* Sc2HfCdC (No. 123), on the lattice of Sc2HfInC: hybrid DFT (HSE06) density of states within about 0.2 eV of the Fermi level 0.240 states/eV per atom
* TaNbAsP (No. 25), -3% biaxial strain in the (001) plane: DFT (LDA) density of states within about 0.2 eV of the Fermi level 0.154 states/eV per atom
* sodium ozonide (No. 4), -1% uniaxial strain along [001]: hybrid DFT (HSE06) (remark: doubtful: it relaxed to a cell whose proportions differ from the given one's by over 8%) density of states within about 0.2 eV of the Fermi level 0.476 states/eV per atom, energy relative to the unstrained cell 0.072 meV/atom, uniaxial stress, positive in tension -0.206 GPa
* PbNb2GaSb2 (No. 115), on the lattice of GeNb2GaSb2: hybrid DFT (HSE06) density of states within about 0.2 eV of the Fermi level 0.284 states/eV per atom
* TiZnGe (No. 187): DFT (LDA) density of states within about 0.2 eV of the Fermi level 0.704 states/eV per atom, mean Fermi velocity 3.089 10⁵ m/s
* Sc3Ni2Ga (No. 123): DFT-PBEsol density of states within about 0.2 eV of the Fermi level 0.665 states/eV per atom, shear modulus (Hill average) 49.19 GPa, Young's modulus (Hill average) 127.8 GPa, elastic constant C11 161.4 GPa, elastic constant C12 81.47 GPa, elastic constant C13 80.23 GPa
* HfWGa (No. 74): BLYP density of states within about 0.2 eV of the Fermi level 0.659 states/eV per atom
* BaAs2 (No. 11): DFT-PBEsol density of states within about 0.2 eV of the Fermi level 0.169 states/eV per atom, shear modulus (Hill average) 18.17 GPa, Young's modulus (Hill average) 47.26 GPa, Poisson's ratio (Hill average) 0.300, longitudinal speed of sound in a polycrystal 3.328 km/s, transverse speed of sound in a polycrystal 1.779 km/s
* TiIr (No. 65): hybrid DFT (HSE06) density of states within about 0.2 eV of the Fermi level 0.324 states/eV per atom, mean Fermi velocity 3.983 10⁵ m/s, shear modulus (Hill average) 89.13 GPa, Young's modulus (Hill average) 239.2 GPa, Poisson's ratio (Hill average) 0.342, longitudinal speed of sound in a polycrystal 5.235 km/s
* Sr2ScAlO6 (No. 225): DFT (r2SCAN) density of states within about 0.2 eV of the Fermi level 0.756 states/eV per atom, shear modulus (Hill average) 71.59 GPa, Young's modulus (Hill average) 185.4 GPa, elastic constant C11 286.5 GPa, elastic constant C12 83.19 GPa, elastic constant C44 56.44 GPa
* PdNi2In (P4/mmm): hybrid DFT (HSE06) (remark: doubtful: it relaxed to a cell whose proportions differ from the given one's by over 8%) density of states within about 0.2 eV of the Fermi level 0.373 states/eV per atom, spin polarisation near the Fermi level -20.63 %, largest spin moment on one atom 0.868 μB
* La3As2Se (No. 71): DFT (LDA) density of states within about 0.2 eV of the Fermi level 0.328 states/eV per atom
* IrPtSi2 (No. 26): DFT (r2SCAN) density of states within about 0.2 eV of the Fermi level 0.131 states/eV per atom
* Al3N2As (I-4m2): SG4 density of states within about 0.2 eV of the Fermi level 0.198 states/eV per atom
* YbNi4Cd (F-43m), -3% biaxial strain in the (111) plane: DFT (r2SCAN) (remark: doubtful: two programs disagree under PBEsol) density of states within about 0.2 eV of the Fermi level 2.557 states/eV per atom
* CuCo2Al3 (No. 123): hybrid DFT (HSE06) density of states within about 0.2 eV of the Fermi level 0.256 states/eV per atom, shear modulus (Hill average) 106.8 GPa, Young's modulus (Hill average) 263.5 GPa, elastic constant C11 311.4 GPa, elastic constant C12 104.9 GPa, elastic constant C13 117.5 GPa
* Y3Pd2Ga (No. 123): DFT-PBEsol density of states within about 0.2 eV of the Fermi level 0.592 states/eV per atom, shear modulus (Hill average) 34.78 GPa, Young's modulus (Hill average) 92.09 GPa, elastic constant C11 127.5 GPa, elastic constant C12 70.16 GPa, elastic constant C13 66.91 GPa
* SrZnSb (P63/mmc): PBEsol+SOC density of states within about 0.2 eV of the Fermi level 0.535 states/eV per atom
* Ag5Al (P4/mmm), +1.5% uniaxial strain along [100], other dimensions held: DFT (LDA) density of states within about 0.2 eV of the Fermi level 0.282 states/eV per atom, energy relative to the unstrained cell 1.746 meV/atom, uniaxial stress, positive in tension 2.428 GPa
* ScPt2Zn3 (No. 191), -0.5% biaxial strain in the (0001) plane: DFT-PBEsol density of states within about 0.2 eV of the Fermi level 0.544 states/eV per atom, energy relative to the unstrained cell 0.603 meV/atom, mean in-plane stress, positive in tension -1.304 GPa
* TiPtSi (No. 186), on the lattice of TiCoSi: AM05 density of states within about 0.2 eV of the Fermi level 0.367 states/eV per atom
* GeSnS2Te2 (P3m1), on the lattice of TiSnS2Te2: PBEsol+SOC density of states within about 0.2 eV of the Fermi level 0.449 states/eV per atom
* V2Al (No. 63), +2% biaxial strain in the (010) plane: hybrid DFT (HSE06) density of states within about 0.2 eV of the Fermi level 0.557 states/eV per atom, energy relative to the unstrained cell 6.894 meV/atom, mean in-plane stress, positive in tension 4.151 GPa
* Cu2ZnPbO4 (C2/m): DFT (r2SCAN) density of states within about 0.2 eV of the Fermi level 0.288 states/eV per atom